{"compound": "clean RuAl(110)", "system": "Sn atom (in C6H18N3Sn; bonded to 3 N, and to Ru of the surface) of reacted Sn(NMe2)4 (split into C6H18N3Sn (on Al and Ru) and C2H6N (on Al and Ru)), coverage 1.00 per nm²", "method": "RPBE ΔSCF on r2SCAN+rVV10 geometries", "remark": "not checked against measurements; other products may be lower", "core-level Sn 3d5/2 binding-energy shift (relative to Sn bonded to 4 N in gaseous Sn(NMe2)4, after adding the adsorbate-free surface's work function) [eV]": -1.48}
{"compound": "hydroxylated rutile SnO2(110), with 4.7 terminal OH and 4.7 bridging OH per nm²", "system": "surface Sn atom (bonded to 6 O; 2.0 Å below the surface's top heavy atom; one of 12 alike)", "method": "r2SCAN ΔSCF on r2SCAN+rVV10 geometries", "remark": "its lab check passed, but had no case like this", "Sn 3d5/2 chemical shift referenced to the substrate's own Sn 3d5/2 line [eV]": 0.09, "ΔBE_initial(Sn 3d5/2) vs. substrate peak [eV]": -0.11, "final-state contribution to the Sn 3d5/2 core-level shift relative to the substrate peak [eV]": 0.20}